Calculated properties

bixbyite In₂O₃ (Ia3̄), complex formed by a H interstitial defect and an O self-interstitial, charge 0, spin 1/2, about C1 symmetry, nucleus: In with 6 O at 2.13 to 2.26 Å, 2.5 Å from the atom with the most spin
functional: DD-PBE0 on HSE06 geometries
remark: this charge is never the stable one; the isotropic part lacks core polarization
isotropic ¹¹⁵In hyperfine coupling a: -106 MHz
axial ¹¹⁵In hyperfine coupling b (A∥ = a + 2b): -2.40 MHz